Calculated properties

| Crystal | Space group | System | Method | Remark | ⁶⁷Zn isotropic hyperfine interaction A$_{iso}$ [MHz] | Axial hyperfine parameter b(⁶⁷Zn) (where A∥ = a + 2b) [MHz] |
|---|---|---|---|---|---|---|
| AlN | - | substitutional Zn impurity at the Al site paired with a substitutional Zn impurity at the Al site (Zn$_{Al}$–Zn$_{Al}$), charge -1, spin 1/2, about Cs symmetry, nucleus: Zn with 4 N at 1.99 to 2.04 Å, part of the defect, 2.03 Å from the atom with the most spin | DD-PBE0 on HSE06 geometries | the isotropic part lacks core polarization | -29.9 | 4.87 |
| monoclinic InGaZnO$_{4}$ | P2/m | substitutional W impurity at the Ga site (W$_{Ga}$), Ga and Zn ordered in rows, charge +2, spin 1/2, about Cs symmetry, nucleus: Zn with 4 O at 1.92 to 2.06 Å, 3.3 Å from the atom with the most spin, mean of 2 alike | HSE06 | sensitive to the k-mesh; the isotropic part lacks core polarization | 1.30 | 0.11 |
| wurtzite ZnO | P63mc | Rh on Zn's site, charge +1, spin 1, about C3v symmetry, nucleus: Zn with 4 O at 1.96 to 1.97 Å, 3.34 Å from the atom with the most spin, mean of 6 alike | PBEsol on HSE06 geometries | the isotropic part lacks core polarization | 2.80 | -0.62 |
| diamond cubic Si | Fd-3m | Zn on Si's site next to interstitial Na, charge 0, spin 1/2, about Cs symmetry, nucleus: Zn with 4 Si at 2.29 to 2.71 Å and 1 Na at 2.50 Å, part of the defect, 2.71 Å from the atom with the most spin | PBEsol on HSE06 geometries | probably depends on the cell's size; the isotropic part lacks core polarization | 4.16 | 4.82 |
| α-Al$_{2}$O$_{3}$ | - | substitutional F impurity at the O site paired with a substitutional Zn impurity at the Al site (F$_{O}$–Zn$_{Al}$), charge -1, spin 1/2, about C1 symmetry, nucleus: Zn with 3 O at 1.93 to 2.24 Å and 1 F at 2.06 Å, part of the defect and with the most spin | PBEsol on HSE06 geometries | this charge is never the stable one; the isotropic part lacks core polarization | 455 | 5.97 |